compound & space group & functional & heat of formation [eV atom⁻¹] & lab value \\
\hline
Au$_{2}$Ba$_{3}$ & R$\bar{3}$ & r²SCAN+rVV10 & -0.63 & - \\
Cu & Fm-3m & r²SCAN+rVV10 & 0.00 & - \\
CuC$_{6}$O$_{2}$NH$_{4}$ & Fdd2 & r²SCAN+rVV10 & -0.24 & - \\
1T-platinum ditelluride & - & r²SCAN+rVV10 & -0.43 & formation enthalpy -14 kcal/mol (298 K) \\
Sr$_{3}$Al$_{2}$O$_{6}$ (tristrontium aluminate) & R32 & r²SCAN0 & -3.21 & Sr3Al2O6 (Pa-3): formation enthalpy -3544.7 kJ/mol (298 K) \\
IrLa$_{2}$Si$_{3}$ & P6/mmm & DFT-r2SCAN & -0.99 & - \\
cryolite-type sodium hexafluoronickelate(III) & - & r²SCAN+rVV10 & -2.64 & - \\
Ti$_{2}$NdNaO$_{6}$ & Pmn2$_{1}$ & HSE06+D3 & -3.21 & - \\
raspite (PWO) & P2$_{1}$/c & DFT-r2SCAN & -2.08 & PbWO4 (stolzite, I41/a): formation enthalpy -268.1 kcal/mol \\
PbCa$_{2}$Ge$_{2}$ & P4/mbm & DFT-r2SCAN & -0.60 & - \\
SnAg$_{2}$BaS$_{4}$ & I222 & r²SCAN+rVV10 & -0.94 & - \\
InF & Pbcm & r²SCAN+rVV10 & -1.86 & - \\